First-principles data

r2SCAN gives the Pr-Pt-Al compound PrPtAl (space group Pnma, No. 62) an average Pr Bader charge of 1.48 e, an average Pt Bader charge of -2.81 e and an average Al Bader charge of 1.33 e.
r2SCAN gives LaPt$_3$P (lanthanum platinum phosphide) (space group P4mm, No. 99) a CIELAB lightness L* of 76, a CIE 1976 a* coordinate of 2, a colour coordinate b* of 3 and a CIELAB chroma C* of 4.